At the MACE-MPA-0 (machine-learned potential) level, the point defect Br_O (4-fold site) in Ti₄O₅ (space group I4/m, tetragonal) (1 in every 20 substituted) shows a substitutional energy of 5.1 eV.
According to r2SCAN, the point defect Sn_Hf (15-fold site) in Hf₃Se (space group Cmcm, orthorhombic) (1 in every 18 substituted) (remark: doubtful) has a substitutional energy of 1.0 eV.
According to r2SCAN, the point defect Ga_Ni in nickel cobalt sulfide (space group I4₁/amd, tetragonal) (1 in every 4 substituted) has a substitutional energy of -0.4 eV.
At the r2SCAN level, the neutral point defect Au_In in Au₃In₄ (space group I4̄3d, cubic) (28 atoms/cell) shows a mean radial shift ⟨Δr⟩ of the defect's first neighbours (negative if inward) of -0.033 Å and a maximum host-atom displacement of 0.128 Å.
According to vdW-DF-C09, an ultrathin sheet of Mo₂ReS₅Te (space group Cm, monoclinic) (1 monolayer) has a calculated E_gap of 0.0 eV.
At the PET-OMAD-S (machine-learned potential) level, the point defect Zn_As (9-fold site) in CaPd₆As₄ (space group P6̄m2, hexagonal) (1 in every 12 substituted) shows a substitutional energy of -0.5 eV.
According to PET-MAD-S 1.6 (machine-learned potential), Al₄N₃P (space group P3m1, trigonal) has a second-order elastic constant C44 of 78.35 GPa, a Poisson's ratio (Voigt–Reuss–Hill average) of 0.277, an estimated Vickers hardness (empirical correlation) of 12.09 GPa, a longitudinal sound speed in the polycrystalline material of 9.264 km s⁻¹, a polycrystalline transverse sound velocity of 5.142 km s⁻¹ and a Debye temperature ΘD from the average sound velocity of 736.6 K.
According to r2SCAN, an ultrathin sheet of InGeTe₃ (space group P3̄1m, trigonal) (4-layer slab) has a calculated E_gap of 0.9 eV.
At the r2SCAN level, a neutral Se-on-Sn antisite (next to 3 S and 3 Se) in SnGe2SSe2 (space group P3m1) (36-atom cell, from the pure elements) shows an E_form of 0.6 eV.
According to HSE06, the neutral point defect V_Al (next to 3 Ag and 9 Al) in Ag₃Al₅ (space group P2/m, monoclinic) (32-atom supercell, Ag-rich conditions) (remark: doubtful: it includes the strain energy of another functional's geometry) has an E_form of 0.8 eV.
At the r2SCAN level, the point defect S_N (next to 2 Al and 2 Ga) in YGa₂AlN₄ (space group Pmm2, orthorhombic) (dopant: S, 12.5%) shows a cell length a of 3.383 Å, a unit cell dimension b of 6.840 Å, a unit-cell edge length c of 4.731 Å, an average distance from the impurity site to the 4 nearest atoms of 2.358 Å and a per-atom volume change ΔV/V0 of 9.229 %.
According to PBEsol, Sn substituting for Pb in Na2PbI4 (space group Cmmm) (1 in 4) has a calculated largest eigenvalue gap in the neighborhood of the Fermi level of 2.400 eV and a calculated HOMO-LUMO energy gap ΔEHL of 2.400 eV.
According to PBEsol, In₂Te (space group P3̄m1, trigonal) has a density of states within about 0.2 eV of the Fermi energy of 0.346 states/eV per atom and a Fermi velocity averaged over the Fermi surface of 8.171 10⁵ m/s.
According to r2SCAN, Ti₂Rh (space group Cmcm, orthorhombic) has a cell length a of 3.112 Å, a unit cell dimension b of 13.36 Å and a unit-cell edge length c of 4.390 Å.
According to HSE06, the NbW₂Mo₃ (010) surface (space group Cmmm, orthorhombic) (slab thickness = 4.7 Å) has a calculated E_gap of 0.0 eV.
At the MEAM (force field) level, the (100) surface of VPd2 (space group Immm) (6.7 Å film) shows a surface formation energy of 2.2 J m⁻².
According to HISS, the strontium tellurate (010) surface (space group P2/c, monoclinic) (slab thickness = 12.1 Å) has a calculated E_gap of 4.8 eV.
According to r2SCAN+D3(BJ), Sc₄AgCu₂Ga (space group R3̄m, rhombohedral) has a cell volume per atom of 18 Å³/atom.
According to PBEsol, the neutral point defect Cd_Zn in CdZnO₂ (space group P4̄m2, tetragonal) (vs. pure elements, 32 atoms/cell) has an E_form of 1.0 eV.
According to HSE06, the SrIrZn₂ (101̄0) surface (space group P6₃/mmc, hexagonal) (slab thickness = 11.2 Å) has a calculated E_gap of 0.0 eV.
According to PBEsol, the InNiBi (110) surface (space group F4̄3m, cubic) (slab thickness = 4.5 Å) has a surface formation energy of 0.7 J m⁻².
According to HSE06, Sc6ZnSb2 (space group P-62m) (remark: doubtful: it includes the strain energy of another functional's geometry) has a ΔEf of -0.7 eV/atom.
According to PBEsol, the Co₂ZnAl₃ (101) surface (space group P4/mmm, tetragonal) (slab thickness = 8.2 Å) has an avg. NN distance rNN of 2.421 Å, a film thickness (nucleus to nucleus) of 7.546 Å and a minimum interatomic distance of 2.332 Å.
According to LDA, the Y₃AlSe₂ (001) surface (space group Immm, orthorhombic) (slab thickness = 19.0 Å) has a vacuum work function of 3.1 eV.